Computed values

[PBEsol on HSE06 geometries] ZnO, N interstitial (Nᵢ), charge +1, spin 1, about Cs symmetry, nucleus: Zn with 4 O at 1.91 to 2.11 Å, 2.81 Å from the atom with the most spin (remark: the isotropic part lacks core polarization): isotropic ⁶⁷Zn hyperfine coupling a = 4.75 MHz, axial ⁶⁷Zn hyperfine coupling b (A∥ = a + 2b) = 1.39 MHz